First-principles data

Within r²SCAN, BeEuGe (P6_3/mmc) is found to have a net magnetic moment of 2.34 μB/atom.
Within GGA-PBE, C14 Laves phase Re2Zr is found to have a volume of 17.6 Å³/atom.
Within r²SCAN, AsB2RuTi4 (I4/mcm) is found to have a net magnetic moment of 0.00 μB/atom.
Within GGA-PBE, Cr2K2S5 (Fdd2) is found to have a density of 2.23 g/cm³, an energy above competing phases of 135 meV/atom and a cohesive energy of 3.55 eV/atom.
cobalt(II) fluoride (CoF2) (P-3m1) (transition: Curie) was studied in r²SCAN+U fit to orders, Monte Carlo, where its Curie temperature by the fit to orders equals 49 K.
FeRuP (Pnma) was studied in r²SCAN, where its net magnetic moment equals 0.00 μB/atom.
Within r²SCAN+rVV10, KMn2Se3 (C2/m) is found to have a density of 3.77 g/cm³, an energy above competing phases of 95 meV/atom and a cohesive energy of 3.62 eV/atom.
Within GGA-PBEsol, L10 NiCu (P4/mmm) is found to have a net magnetic moment of 0.00 μB/atom.